At the r²SCAN+rVV10 level, fluorinated rutile TiO$_2$(110) (reconstructed, terminal and bridging F) with 5.2 O per nm² each replaced by 2 F (1.15 nm² cell) (remark: a rebuilt layer, which a real surface needn't reach; from a provisional projection; sensitive to the slab's thickness) shows a mean F-Ti ICOHP for added fluorine bonded to 1 Ti of -6.51 eV and a mean ICOBI per F–Ti bond, added F with 1 Ti neighbors of 0.99.